Q: What does LDA on r²SCAN+rVV10 geometries give for the 180° domain wall on (100) in tetragonal PbTiO3 (held at its room-temperature lattice) (remark: not checked against measurements)?
A: The wall energy is 196.5 mJ/m².

Q: What does RPBE give for W cluster with 4 atoms on Cu(100) (lowest form found, unreacted with the surface) (remark: the same calculation in r2SCAN+rVV10 missed its lab check)?
A: The binding energy per atom against isolated adatoms (positive if bound) is 2.39 eV, the energy to detach one atom as an isolated adatom is 3.37 eV, the energy per atom relative to the bulk metal is 2.29 eV, the binding energy per atom against free atoms (positive if bound) is 5.36 eV and the energy to split into adsorbed clusters of 2 and 2 atoms is 3.15 eV.

Task: estimate the HSE06 ΔSCF on r²SCAN geometries result for a Zn-on-Si substitution (ZnSi) in beta-Si3N4 in P63/m (charge -2, atom: Si with 4 N at 1.65 to 1.75 Å, 2.9 Å from the defect) (remark: such values missed their lab check; the frozen core may make Si's shifts 10 to 20% too large).
Answer: core-level Si 2p binding-energy shift (relative to the perfect crystal) -1.48 eV

Q: What does DFT-r2SCAN give for Rh_Al at the RhAl(110)/α-quartz SiO2(0001) coincidence interface with O-terminated SiO2 (one antisite atom per 1.25 nm², matched at 10:6 surface cells, rotated by 0°, SiO2 strained by 0.9% and -1.1%) (remark: not checked against measurements; an idealized interface, with no sites tried inside the SiO2; the partner has distorted; the conductor would break within itself first; the fracture surfaces are metastable; the bare oxygen-rich face may have a lower form)?
A: The free-surface segregation energy from a substitutional site in bulk RhAl (negative if bound) (antisite atom on the RhAl fracture surface) is -1.60 eV.